DFT results

trigonal lead indium chromium chloride (PbInCrCl₆) (space group P312) by r²SCAN+U+rVV10 → electron mass (in the ab plane) 3.4 m_e, electron mass (along c) 3.2 m_e
triclinic C₂₄H₂₄MnN₂O₈ (space group P-1) by r²SCAN+rVV10 → electron mass (at 20° from [101]) 5.3 m_e, electron mass (at 27° from [10−1]) 7.8 m_e, electron mass (at 12° from b) 18 m_e
monoclinic C₁₀H₁₆N₄O₅ (space group C2/c) by r²SCAN+rVV10 → electron mass (at 17° from [10−1]) 21 m_e, electron mass (along b) 24 m_e
triclinic K₂Se₂O₅ (space group P1) by r2SCAN meta-GGA → electron mass (at 5° from a) 1.1 m_e, electron mass (at 7° from b) 7.1 m_e, electron mass (at 5° from the normal to the ab plane) 32 m_e
BaZrH2Cl8 (space group P-1) by r²SCAN+rVV10 → electron mass (at 11° from c) 1.3 m_e, electron mass (at 11° from a) 1.9 m_e
monoclinic lithium manganese oxide (Li₅Mn₅O₁₂) (space group C2/m) by r²SCAN+U → electron mass (along a) 1.8 m_e, electron mass (along b) 2.7 m_e
triclinic sodium thallium mercury chloride (NaTlHg₂Cl₈) (space group P-1) by r²SCAN+rVV10 → electron mass (at 15° from [111]) 0.67 m_e, electron mass (at 20° from [11−1]) 0.78 m_e, electron mass (at 4° from [1−10]) 1.2 m_e
TaTe4I (space group P-1) by r²SCAN+rVV10 → electron mass (at 4° from a) 0.41 m_e, electron mass (at 24° from [011]) 1.7 m_e, electron mass (at 7° from [01−1]) 2.2 m_e